First-principles data

Compound, Space group, Functional, Cell volume per atom [Å3/atom]
InGa3Se4, P3m1, revPBE+D3(BJ), 25.8